Computed values

r²SCAN+rVV10 gives the tetragonal (P42/nmc) phase of HfO2 doped with Sc on 6.25% of cation sites, with 1.56% of the O sites vacant for charge compensation (clamped to the polar phase's (111) plane at +1% biaxial strain, in its own lowest orientation, one quasi-random Hf30Sc2O63 cell) (remark: the tetragonal cell is distorted, and is tetragonal only on average) a mean Bader charge of Sc of 2.11 e, a mean Bader charge of Hf of 2.73 e and a mean Bader charge of O of -1.37 e.